[SCAN] Ta2O5 (Cmmm), (110) surface, 11.0 Å film: electron affinity = 3.97 eV; vs measured: Ta2O5 (phase not stated): electron affinity = 3.3 eV
[PBEsol] (11-20) w-BN surface (P6_3mc, #186), 7.6-Å-thick slab: electron affinity = 2.76 eV; vs measured: BN (cubic, F-43m): electron affinity = -0.3 eV
[PBE+D3] MgSnI4Br2, 2D sheet: electron affinity = 5.32 eV
[LDA] (11-20) CuPt-ordered InP0.5As0.5 surface (R3m, #160), 4.2-Å-thick slab: electron affinity = 3.70 eV
[PBE] (0001) InGaO3 surface (R-3, #148), 9.5-Å-thick slab: electron affinity = 4.51 eV
[r2SCAN] (11-20) SrZn2AsSb surface (P3m1, #156), 8.7-Å-thick slab: electron affinity = 2.90 eV
[PBE+D3(BJ)] ZnBi2Se4 (R-3m, #166), 2D sheet, 1-layer-thick film: electron affinity = 4.68 eV
[HSE06@PBE] (110) chalcopyrite ZnSiP2 surface, 5.7-Å-thick slab: electron affinity = 5.02 eV
[r2SCAN] ordered GaSe0.5S0.5 (P3m1, #156), 2D sheet, 3 ML (remark: doubtful): electron affinity = 3.94 eV
[r2SCAN] (110) rock-salt BaSe surface, 9.3-Å-thick slab: electron affinity = 1.77 eV; vs measured: BaSe (cubic, Fm-3m): electron affinity = 0.95 eV (298 K)
[PBEsol] (100) HfSiO4 surface (Pmn2_1, #31), 7.5-Å-thick slab: electron affinity = 2.77 eV
[LDA] (010) Pb2O3 surface (P2_1/c, #14), 5.8-Å-thick slab: electron affinity = 4.66 eV
[r2SCAN+D3(BJ)] Hg4ZnS5 (R3m), (11-20) surface, 8.3 Å film: electron affinity = 4.77 eV
[HSE06@PBE] KO4Cl, (001)-oriented slab, ~7 Å thick, outermost O replaced by Se: electron affinity = 4.08 eV
[HSE06@PBE] BaHCl, (100)-oriented slab, ~9 Å thick, outermost Ba replaced by Ca: electron affinity = 1.54 eV
[PBE] (11-20) NbVN2 surface (P3m1, #156), 6.1-Å-thick slab: electron affinity = 3.98 eV
[PBE+D3(BJ)] ordered PtSe0.25S1.75 (P3m1, #156), 2D sheet, 2 ML (remark: doubtful): electron affinity = 4.88 eV
[PBE+D3(BJ)] BiSbSe3 (R3m, #160), 2D sheet, 2 ML (remark: doubtful): electron affinity = 4.94 eV
[PBEsol] SnSi2Ge3 (P3m1), (11-20) surface, 8.0 Å film, hydrogen-capped: electron affinity = 3.40 eV
[PBE+D3(BJ)] WMoS4 (Pmma), sheet, 2 layers: electron affinity = 4.14 eV
[r2SCAN] (11-20) ordered HgSe0.5Te0.5 surface (R3m, #160), 9.1-Å-thick slab: electron affinity = 4.42 eV
[HSE06] GeTiO3 (R-3), sheet, 1 layer: electron affinity = 3.62 eV
[r2SCAN] Bi2Sb4Te9, 2D sheet: electron affinity = 4.33 eV
[PBEsol] (010) LiC surface (Immm, #71), 4.8-Å-thick slab: electron affinity = 2.58 eV
[PBEsol] K5Cl3Br2 (Immm), (100) surface, 4.5 Å film: electron affinity = 1.51 eV
[B3LYP] MnZnCl4 (C2/m), sheet, 2 layers: electron affinity = 3.42 eV
[r2SCAN+D3(BJ)] (100) Sr2HfSnO6 surface (I4/m, #87), 11.3-Å-thick slab: electron affinity = 2.99 eV
[HSE06@PBE] (010) In2AlPAs2 surface (Cm, #8), 6.3-Å-thick slab: electron affinity = 4.38 eV
[r2SCAN] (0001) beta-Sn3N4 surface, 8.6-Å-thick slab: electron affinity = 5.60 eV
[SCAN] (010) monoclinic Cu2SnS3 surface, 11.4-Å-thick slab: electron affinity = 4.85 eV
[r2SCAN] (11-20) w-AlN surface, 9.4-Å-thick slab: electron affinity = 2.53 eV; vs measured: AlN (wurtzite, P63mc): electron affinity = 1.9 eV (298 K)
[PBEsol] (11-20) β-NaS surface (P6_3/mmc, #194), 11.1-Å-thick slab: electron affinity = 2.92 eV